Calculated properties

Within scalar-relativistic r2SCAN, a two-atom system of uncharged Sc and Ti in free space (lowest electronic state found, positive if the Ti end is positive) is found to have a net electric dipole at a pair distance of 0.2 Å of -0.65 D, a net electric dipole at a pair distance of 0.25 Å of -0.77 D, a net electric dipole at a pair distance of 0.3 Å of -0.86 D, a net electric dipole at a pair distance of 0.35 Å of -0.66 D, a net electric dipole at a pair distance of 0.4 Å of -0.59 D and a net electric dipole at a pair distance of 0.45 Å of -0.58 D.
gaseous [Lu(OtBu)3]2 was studied in PBE0-D3(BJ), where its total dipole moment equals 0.48 D, its HOMO energy, E_HOMO equals -6.94 eV, its calculated energy difference between the LUMO and the HOMO equals 6.38 eV, its zero-point energy (ZPE) equals 1971.5 kJ mol⁻¹, its standard entropy S° at 298 K equals 1134 J/(mol K) and its wavenumber of the strongest IR-active mode in the harmonic approximation equals 1243 cm^-1.
gaseous V(OH)4 was studied in PBE0-D3(BJ), where its total dipole moment equals 2.14 D, its HOMO energy, E_HOMO equals -6.89 eV, its calculated energy difference between the LUMO and the HOMO equals 4.70 eV, its zero-point energy (ZPE) equals 142.4 kJ mol⁻¹, its standard entropy S° at 298 K equals 359 J/(mol K) and its wavenumber of the strongest IR-active mode in the harmonic approximation equals 3882 cm^-1.
Within rev-vdW-DF2, gaseous Ir(C5H6ClO2)3 (C5H6ClO2 has SMILES CC(=O)C(Cl)=C(C)[O-]) (from the crystal with space group C2/c, 2 formula units per primitive cell, hypothetical packing copied from the Fe analogue) is found to have a dipole moment magnitude of 0.00 D and a d_avg(Ir–O) of 2.009 angstrom.
Within ωB97X-D3(BJ), gaseous Si(CH3)3(NHSiH2OSiH2OSiH2OSi(CH3)3) is found to have a magnitude of the dipole moment of 1.65 D.
an isolated pair of neutral S and Pb atoms (lowest electronic state found, positive if the Pb end is positive) was studied in scalar-relativistic r2SCAN, where its net electric dipole at a pair distance of 0.3 Å equals 4.19 D, its net electric dipole at a pair distance of 0.35 Å equals 1.70 D, its net electric dipole at a pair distance of 0.4 Å equals 2.32 D, its net electric dipole at a pair distance of 0.45 Å equals 0.54 D, its net electric dipole at a pair distance of 0.5 Å equals 0.95 D and its net electric dipole at a pair distance of 0.6 Å equals -2.08 D.
gaseous MoCl4 was studied in PBE0-D3(BJ), where its dipole moment (magnitude) equals 0.00 D, its HOMO eigenvalue equals -7.31 eV, its calculated ε_LUMO − ε_HOMO equals 3.83 eV, its zero-point energy (ZPE) equals 13.1 kJ mol⁻¹ and its standard entropy S° at 298 K equals 372 J/(mol K).
a two-atom system of uncharged H and Hg in free space (lowest electronic state found, positive if the Hg end is positive) was studied in scalar-relativistic r2SCAN, where its net electric dipole at a pair distance of 0.3 Å equals -0.30 D, its net electric dipole at a pair distance of 0.35 Å equals -0.33 D, its net electric dipole at a pair distance of 0.4 Å equals -0.32 D, its net electric dipole at a pair distance of 0.45 Å equals -0.30 D, its net electric dipole at a pair distance of 0.5 Å equals -0.29 D and its net electric dipole at a pair distance of 0.6 Å equals -0.36 D.
gaseous Ir(C2H4)2Cp was studied in PBE0-D3(BJ), where its dipole moment (magnitude) equals 1.59 D, its HOMO eigenvalue equals -5.94 eV, its calculated ε_LUMO − ε_HOMO equals 5.77 eV, its zero-point energy (ZPE) equals 509.5 kJ mol⁻¹ and its standard entropy S° at 298 K equals 427 J/(mol K).
gaseous Ti(CH3)I3 was studied in ωB97X-D3(BJ), where its magnitude of the dipole moment equals 1.44 D.
a two-atom system of uncharged Br and I in free space (lowest electronic state found, positive if the I end is positive) was studied in scalar-relativistic r2SCAN, where its net electric dipole at a pair distance of 0.7 Å equals -2.07 D, its net electric dipole at a pair distance of 0.8 Å equals -1.68 D, its net electric dipole at a pair distance of 0.9 Å equals -1.40 D, its net electric dipole at a pair distance of 1 Å equals -1.39 D, its net electric dipole at a pair distance of 1.1 Å equals -1.51 D and its net electric dipole at a pair distance of 1.2 Å equals -1.59 D.
gaseous MoO2(NEt2) (name: (diethylamido)dioxomolybdenum) was studied in ωB97M-V without VV10//ωB97X-D3(BJ), where its permanent electric dipole moment equals 5.51 D.
Within ωB97M-V without VV10//ωB97X-D3(BJ), gaseous CuCp (name: (cyclopentadienyl)copper) is found to have a permanent electric dipole moment of 2.46 D.
gaseous InH2(vinyl) was studied in PBE0-D3(BJ), where its total dipole moment equals 0.63 D, its HOMO energy, E_HOMO equals -7.60 eV, its calculated energy difference between the LUMO and the HOMO equals 5.81 eV, its zero-point energy (ZPE) equals 138.9 kJ mol⁻¹, its standard entropy S° at 298 K equals 310 J/(mol K) and its wavenumber of the strongest IR-active mode in the harmonic approximation equals 1810 cm^-1.
Within scalar-relativistic r2SCAN, an isolated pair of neutral Ta and Re atoms (lowest electronic state found, positive if the Re end is positive) is found to have a net electric dipole at a pair distance of 0.45 Å of 0.15 D, a net electric dipole at a pair distance of 0.5 Å of -0.58 D, a net electric dipole at a pair distance of 0.6 Å of -0.29 D, a net electric dipole at a pair distance of 0.7 Å of -0.53 D, a net electric dipole at a pair distance of 0.8 Å of 0.62 D and a net electric dipole at a pair distance of 0.9 Å of 0.01 D.
gaseous NbCl4(NHMe) (name: tetrachloro(methylamido)niobium) was studied in ωB97M-V without VV10//ωB97X-D3(BJ), where its permanent electric dipole moment equals 3.31 D.
Within scalar-relativistic r2SCAN, a two-atom system of uncharged Cd and La in free space (lowest electronic state found, positive if the La end is positive) is found to have a net electric dipole at a pair distance of 1.4 Å of 6.81 D, a net electric dipole at a pair distance of 1.5 Å of 6.37 D, a net electric dipole at a pair distance of 1.6 Å of 6.20 D, a net electric dipole at a pair distance of 1.8 Å of 5.40 D, a net electric dipole at a pair distance of 2 Å of 4.24 D and a net electric dipole at a pair distance of 2.2 Å of 3.29 D.
Within scalar-relativistic r2SCAN, an isolated pair of neutral Kr and In atoms (lowest electronic state found, positive if the In end is positive) is found to have a net electric dipole at a pair distance of 0.3 Å of -1.65 D, a net electric dipole at a pair distance of 0.35 Å of -3.13 D, a net electric dipole at a pair distance of 0.4 Å of 2.98 D, a net electric dipole at a pair distance of 0.45 Å of -3.67 D, a net electric dipole at a pair distance of 0.5 Å of -2.17 D and a net electric dipole at a pair distance of 0.6 Å of -2.35 D.
gaseous Mo(NtBu)2(OH)2 was studied in PBE0-D3(BJ), where its total dipole moment equals 2.21 D, its HOMO energy, E_HOMO equals -6.81 eV, its calculated energy difference between the LUMO and the HOMO equals 5.97 eV, its zero-point energy (ZPE) equals 736.4 kJ mol⁻¹, its standard entropy S° at 298 K equals 558 J/(mol K) and its wavenumber of the strongest IR-active mode in the harmonic approximation equals 670 cm^-1.
a two-atom system of uncharged Cl and Ga in free space (lowest electronic state found, positive if the Ga end is positive) was studied in scalar-relativistic r2SCAN, where its net electric dipole at a pair distance of 0.5 Å equals -4.51 D, its net electric dipole at a pair distance of 0.6 Å equals -0.93 D, its net electric dipole at a pair distance of 0.7 Å equals 0.03 D, its net electric dipole at a pair distance of 0.8 Å equals -0.65 D, its net electric dipole at a pair distance of 0.9 Å equals -1.28 D and its net electric dipole at a pair distance of 1 Å equals -1.83 D.
gaseous S(OH)2 (name: dihydroxosulfur) was studied in ωB97M-V without VV10//ωB97X-D3(BJ), where its permanent electric dipole moment equals 0.61 D.
Within ωB97X-D3(BJ), gaseous Rh(SiH2Cl)Cl2(CO)2 is found to have a magnitude of the dipole moment of 4.09 D.
Within ωB97X-D3(BJ), gaseous triplet NiH(NH2)(PF3)3 (remark: a species has a lower, rearranged form; a species is a high-lying triplet, not what would really form) is found to have a magnitude of the dipole moment of 1.43 D.
Within scalar-relativistic r2SCAN, a two-atom system of uncharged Sn and I in free space (lowest electronic state found, positive if the I end is positive) is found to have a net electric dipole at a pair distance of 2.4 Å of -0.28 D.